Crystal, Symmetry, Theory, Imaginary part of the interband dielectric function at 3 eV, Imaginary part of the interband dielectric function at 5 eV
TiV2Co9, P4/mmm, r2SCAN, 32, 6.4
AgSn2GeAs4, I-42m, r²SCAN+rVV10, 12, 10